In the lab, HfO2 (phase not stated) shows an electron affinity of 2.7 eV. According to HSE12s, the (100) facet of HfO2 (Pmn21, orthorhombic) (t_film = 6.8 Å) has an electron affinity of 1.71 eV.